r2SCAN+rVV10 predicts that a PtSi (101) [Pnma]/KMgH₃ (110) [Pm3̄m] stack (remark: this method failed a lab check: work of separation) has a work of separation of 1.74 J/m².